| Crystal | Case | Method | Remark | Log10 of the rate constant of the reaction from the adsorbed state in s⁻¹ (400 °C) |
|---|---|---|---|---|
| a-HfO2 with 6.7 F/nm² | reaction MoCl5 → MoCl4* + Cl* at a full inhibitor layer of butanethiol (bound by BuSH + F* → C4H9S* + HF; 4.2 per nm²), less one molecule per cell,, supercell area 1.19 nm², p_gas = 10 Pa | transition-state theory on HSE06-D3(BJ)//r²SCAN+rVV10 | not checked against measurements; one patch of a glass that a learned potential made; the slab has a lower form; with estimated vibrations | 3.3 |